Calculated properties

- bare amorphous Al2O3, surface O atom (bonded to H and 2 Al; donating an H bond to O; 0.2 Å below the adsorbate-free surface's top heavy atom) beside reacted EtOH (split into C2H5O (on Al) and H (on O)), coverage 0.90 per nm²: r²SCAN+rVV10 (remark: one small patch, and a learned potential made the glass; other products may be lower) bond length O-H 1.01 Å, shortest bond length O-Al 1.80 Å, longest bond length O-Al 1.86 Å, hydrogen-bond length from H to its acceptor (donated to O) 1.57 Å
- α-cristobalite SiO$_{2}$(101) surface with 4.9 single silanol groups per nm², surface O atom (bonded to H and Si, and to Al of the adsorbate; 0.1 Å below the adsorbate-free surface's top heavy atom) beside the adsorbed product of the step O-AlMe2* + N2O → O-AlMe(OMe)* + N2 (earlier: AlMe3 monomer binds at O-H and loses Me as CH4), coverage 0.61 per nm²: r²SCAN+rVV10 (remark: the product may have lower forms) bond length O-H 0.97 Å, bond length O-Si 1.69 Å, bond length O-Al (to the adsorbate) 1.98 Å